Computed values

formula  symmetry  theory  remark  result
Ba$_3$Mg$_2$Sb$_4$  C2/m, #12  r2SCAN + SOC  The undoped crystal's own electrons and holes change the coefficient by 10 μV/K or more up to 10²⁰ per cm³ at 300 K, up to 10²⁰ at 600 K and up to 10²⁰ at 900 K, and the second set's often at heavier doping and lower temperature too. Those values, of which some even have their sign reversed, hang on the overlap, and on giving electrons and holes the same relaxation time. r2SCAN can close a real gap. HSE06 gives these bands no gap  number density of carriers of each sign without doping at 300 K 5.3e+19 cm^-3; number density of carriers of each sign without doping at 600 K 1e+20 cm^-3; number density of carriers of each sign without doping at 900 K 1.5e+20 cm^-3
half-Heusler TbNiSb  F-43m  HSE06  -  number density of carriers of each sign without doping at 300 K 4e+15 cm^-3; number density of carriers of each sign without doping at 600 K 1e+18 cm^-3; number density of carriers of each sign without doping at 900 K 8.3e+18 cm^-3
ScSbSe$_3$  P2$_1$/m, #11  HSE06 + SOC  -  number density of carriers of each sign without doping at 600 K 1.8e+15 cm^-3; number density of carriers of each sign without doping at 900 K 1e+17 cm^-3
Y$_4$N$_2$Te$_2$Se  C2/m, #12  r2SCAN + SOC  The undoped crystal's own electrons and holes change the coefficient by 10 μV/K or more up to 10¹⁸ per cm³ at 600 K and up to 10¹⁹ at 900 K, and the second set's often at heavier doping and lower temperature too. Those values hang on the gap, and on giving electrons and holes the same relaxation time. r2SCAN usually makes a gap too narrow. HSE06 gives these bands a gap of 1.05 eV  number density of carriers of each sign without doping at 600 K 9.9e+16 cm^-3; number density of carriers of each sign without doping at 900 K 2e+18 cm^-3
Lu$_2$Ta$_2$O$_7$  Fd$\bar{3}$m, #227  HSE06 + SOC  -  number density of carriers of each sign without doping at 300 K 5.6e+19 cm^-3; number density of carriers of each sign without doping at 600 K 1.2e+20 cm^-3; number density of carriers of each sign without doping at 900 K 2.1e+20 cm^-3
ordered CuIn$_{0.5}$Al$_{0.5}$S$_2$  I$\bar{4}$, #82  r2SCAN + SOC  The undoped crystal's own electrons and holes change the coefficient by 10 μV/K or more up to 10¹⁸ per cm³ at 900 K, and the second set's often at heavier doping and lower temperature too. Those values hang on the gap, and on giving electrons and holes the same relaxation time. r2SCAN usually makes a gap too narrow. HSE06 gives these bands a gap of 2.06 eV  number density of carriers of each sign without doping at 900 K 6.9e+16 cm^-3
PbFCl-type NdSF  -  r2SCAN + SOC  -  number density of carriers of each sign without doping at 900 K 3.8e+15 cm^-3
Sr$_2$AgSbO$_6$  P2$_1$/c, #14  r2SCAN + SOC  The undoped crystal's own electrons and holes change the coefficient by 10 μV/K or more up to 10¹⁸ per cm³ at 900 K, and the second set's often at heavier doping and lower temperature too. Those values hang on the gap, and on giving electrons and holes the same relaxation time. r2SCAN usually makes a gap too narrow. HSE06 gives these bands a gap of 2.50 eV  number density of carriers of each sign without doping at 900 K 1.9e+17 cm^-3
La$_3$Ta$_2$N$_5$Se$_2$  I4/mmm, #139  HSE06 + SOC  -  number density of carriers of each sign without doping at 600 K 3.3e+16 cm^-3; number density of carriers of each sign without doping at 900 K 6.4e+17 cm^-3
AgInGeSe4  I-4  r2SCAN + SOC  -  number density of carriers of each sign without doping at 900 K 1.1e+16 cm^-3
BaAuAs  P6$_3$/mmc, #194  r2SCAN + SOC  The undoped crystal's own electrons and holes change the coefficient by 10 μV/K or more up to 10²⁰ per cm³ at 300 K, up to 10²⁰ at 600 K and up to 10²⁰ at 900 K, and the second set's often at heavier doping and lower temperature too. Those values, of which some even have their sign reversed, hang on the overlap, and on giving electrons and holes the same relaxation time. r2SCAN can close a real gap  number density of carriers of each sign without doping at 300 K 3.3e+19 cm^-3; number density of carriers of each sign without doping at 600 K 5.3e+19 cm^-3; number density of carriers of each sign without doping at 900 K 8.6e+19 cm^-3
ordered Ba$_{0.2}$Ca$_{0.8}$Te  C2/m, #12  HSE06 + SOC  -  number density of carriers of each sign without doping at 900 K 3.7e+14 cm^-3